| Formula | Symmetry | System | Theory | Remark | Result |
|---|---|---|---|---|---|
| trigonal Al2NiCo | P3m1 | - | MACE-MPA-0 (machine-learned potential) | - | ΔEf -0.14 eV per atom |
| monoclinic NbNi4Ge3 | Pm | - | PET-OMat-S (machine-learned potential) | without LO-TO splitting | ω_max(Γ) 277 cm-1 |
| CoGa2 | P4/mmm | - | PBE | without LO-TO splitting | ω_max(Γ) 245 cm-1 |
| monoclinic ordered Ge0.25Si0.75O2 | C2/m | biaxially strained by +1% in the (100) plane | PBEsol | - | mean atomic volume 8.3 Å³ per atom |